Simulation summary

formula; symmetry; functional; computed minimum direct energy gap [eV]
ZrNBr; P4/nmm; HSE; 3.416